Simulation summary

AM05 gives TaNb6N7 (tantalum niobium nitride) [#166] a density of states within about 0.4 eV of the Fermi energy of 0.486 states/eV per atom.

rev-vdW-DF2 gives CuFeSeTe [Pmm2] (-0.8% biaxial strain in the (001) plane) (remark: doubtful) a density of states within about 0.4 eV of the Fermi energy of 0.431 states/eV per atom.

AM05 predicts that the Ti-Co-Al compound Ti4CoAl7 [#44] (-4.5% biaxial strain in the (001) plane) has a density of states within about 0.4 eV of the Fermi energy of 0.546 states/eV per atom, a strain energy of 53.10 meV/atom and an average of the two in-plane principal stresses (tension taken as positive) of -13.94 GPa.

DFT-PBEsol gives RbTa2O5 (rubidium tantalum oxide) [#65] a density of states within about 0.4 eV of the Fermi energy of 0.174 states/eV per atom.

DFT-PBE predicts that Hf3Nb3Al2C4 (hafnium niobium aluminum carbide) [#156] (at 8 GPa) has a density of states within about 0.4 eV of the Fermi energy of 0.304 states/eV per atom.

DFT-PBE gives TiSiGe [Pnma] (on the lattice of TiNiGe) a density of states within about 0.4 eV of the Fermi energy of 0.421 states/eV per atom.

r²SCAN+D3(BJ) predicts that WTe2 (tungsten telluride) [#31] (+1% uniaxial strain along [010]) has a density of states within about 0.4 eV of the Fermi energy of 0.233 states/eV per atom, a strain energy of 1.365 meV/atom and a stress along the uniaxial loading direction (positive for tension) of 1.556 GPa.

PW91 predicts that Mg3Si2GeSb6 [#157] has a density of states within about 0.4 eV of the Fermi energy of 0.406 states/eV per atom.

rSCAN predicts that Nb2Ti6Si7Ge [Pmmm] (at 2 GPa) has a density of states within about 0.4 eV of the Fermi energy of 0.549 states/eV per atom.

DFT (LDA) gives TiMn6Al3As3 [P-6m2] a density of states within about 0.4 eV of the Fermi energy of 0.807 states/eV per atom, a spin polarization near the Fermi level of 16.35 % and a maximum spin magnetic moment on a single atom of 1.886 μ_B.

DFT-r2SCAN gives FeSeO4 [Cmcm] (remark: not the ground state) a density of states within about 0.4 eV of the Fermi energy of 0.209 states/eV per atom, a spin polarization near the Fermi level of 57.49 % and a maximum spin magnetic moment on a single atom of 3.259 μ_B.

DFT-PBEsol gives the Rh-Al compound Rh2Al5 [#194] (+0.5% biaxial strain in the (10-10) plane) a density of states within about 0.4 eV of the Fermi energy of 0.174 states/eV per atom, a strain energy of 0.638 meV/atom and an average of the two in-plane principal stresses (tension taken as positive) of 1.375 GPa.

PW91 predicts that La3Ta2N3O4 [#119] has a density of states within about 0.4 eV of the Fermi energy of 0.263 states/eV per atom.

TPSS predicts that Ti3Mo3C4Si2 [#156] (-0.8% biaxial strain in the (0001) plane) has a density of states within about 0.4 eV of the Fermi energy of 0.488 states/eV per atom.

DFT (LDA) predicts that Ag5InSbO6 [#149] has a density of states within about 0.4 eV of the Fermi energy of 0.132 states/eV per atom.

WC gives CoNi3Si8 (cobalt nickel silicide) [#221] (remark: doubtful) a density of states within about 0.4 eV of the Fermi energy of 0.168 states/eV per atom.